Simulation summary

compound & space group & case & method & E$_{surf}$ [J m-2] \\
\hline
Ca$_2$Ir$_2$Si(11$\bar{1}$) surface & No. 15 & Ca-terminated, with Si beneath & DFT-r2SCAN & 1.1 \\
AgBSe$_2$(01$\bar{1}$) surface & No. 2 & Se-terminated, with B and Ag beneath & r2SCAN+rVV10 & 0.3 \\